Calculations on Nb2Mn [I4/mmm] with DFT-HSE06 yield a lowest optical phonon at the zone centre (negative if imaginary) of 188.6 cm⁻¹.

With HSE06+D3(BJ), we obtain for ordered In0.5Ga0.5SeI [Cm] a lowest optical phonon at the zone centre (negative if imaginary) of 32.94 cm⁻¹.

Calculations on GaAl5P3Bi3 [Pmm2] with PET-OMAD-S (machine-learned potential) yield a lowest optical phonon at the zone centre (negative if imaginary) of 26.20 cm⁻¹.

With DFT-PBEsol, we obtain for Zr2Te3SeCl4 [Cm] (under +1.5% shear between [100] and [010]) (remark: doubtful: it relaxed to a cell whose proportions differ from the given one's by over 8%) a lowest optical phonon at the zone centre (negative if imaginary) of 57.60 cm⁻¹.